r2SCAN+U gives FeCrVO7 in P-1 a ΔV/V$_{0}$ on Li insertion of -1.2 %, an average lithium insertion voltage of 3.29 V, an average binding energy of interstitial Li of 3.29 eV/atom, an inserted Li per f.u. of 1 and an energy above competing phases after full Li insertion of 64 meV/atom.
DFT-r2SCAN gives LiSiB in F$\bar{4}$3m, no. 216 a computed electronic band gap of 1.23 eV.
DFT-PBEsol gives Rh$_{2}$Sb in Fm$\bar{3}$m, no. 225 a square-wire resistivity ρ (w = 8 nm, T = 300 K) of 20.2 micro-ohm cm.
r2SCAN+U predicts that CuFeF$_{6}$ in P2$_{1}$/c, no. 14 has a ΔE$_{f}$ of -2.16 eV/atom.